{"formula": "As_Ti defect at a depth of 4.5 Å in Si-terminated C49-TiSi2(021)", "case": "axes a < c < b, As relaxes off the site", "xc": "rev-vdW-DF2", "remark": "the real surface would probably be partly covered by its own adatoms; metastable, as a structure with a displaced host atom lies lower", "height of the arsenic atom over the uppermost atoms of the pristine surface [Å]": -3.65, "off-site displacement of As [Å]": 0.84, "d_min(As–Si) [Å]": 2.48, "Bader net atomic charge Q(As) [e]": -0.51, "greatest distance moved by a host atom [Å]": 0.64}